Compound	Space group	Case	Functional	Result
HfMo2O5	Pm-3n	-	DFT (r2SCAN)	density 7.81 g/cm³; energy above competing phases 165 meV/atom; cohesive energy 6.43 eV/atom; states at Fermi level 0.27 per eV per atom
Li5BeMn2N3S	Pc	-	DFT (r2SCAN)	density 2.88 g/cm³; energy above competing phases 107 meV/atom; cohesive energy 3.77 eV/atom
tetragonal ScS₂	P4₂/nmc	-	r2SCAN+rVV10	density 3.09 g/cm³; energy above competing phases 289 meV/atom; cohesive energy 5.01 eV/atom; states at Fermi level 0.15 per eV per atom
rhombohedral Al₁₂W₅O₃₃	R3̄	-	DFT (r2SCAN)	density 6.38 g/cm³; energy above competing phases 31 meV/atom; cohesive energy 6.40 eV/atom
tetragonal FeSnSe₃	I4̄m2	-	r2SCAN+rVV10	density 5.77 g/cm³; energy above competing phases 343 meV/atom; cohesive energy 3.38 eV/atom; states at Fermi level 0.43 per eV per atom
orthorhombic CoSbSe₃	Pnma	spin-unpolarized	r2SCAN+rVV10	density 6.51 g/cm³; cohesive energy 3.48 eV/atom
hexagonal La₂CoSb₃	P6₃/mmc	-	r2SCAN+rVV10	density 7.03 g/cm³; energy above competing phases 325 meV/atom; cohesive energy 4.36 eV/atom; states at Fermi level 0.48 per eV per atom
monoclinic InGa₃O₆	Cm	-	DFT (r2SCAN)	density 6.12 g/cm³; energy above competing phases 23 meV/atom; cohesive energy 4.80 eV/atom
monoclinic Mn₂HfSe₄	C2/m	-	r2SCAN+rVV10	density 6.54 g/cm³; energy above competing phases 63 meV/atom; cohesive energy 4.62 eV/atom
HoMn12	I-4m2	-	DFT (r2SCAN)	density 6.65 g/cm³; energy above competing phases 14 meV/atom; states at Fermi level 0.35 per eV per atom
rhombohedral Mg₃Hf₂Ta₂O₂N₆H₂	R3̄m	-	DFT (PBEsol)	density 8.92 g/cm³; energy above competing phases 36 meV/atom
LiMn3O4	Cmmm	-	r2SCAN+U	density 4.82 g/cm³; energy above competing phases 37 meV/atom; states at Fermi level 0.31 per eV per atom